Simulation summary

Within DFT (PBEsol), monoclinic Hg2ZnTe2S in Cm, no. 8 (remark: doubtful: it includes the strain energy of another functional's geometry) is found to have a ΔE_mix vs. Imm2 Hg2ZnTe3 and Imm2 Hg2ZnS3 of 17.73 meV/atom.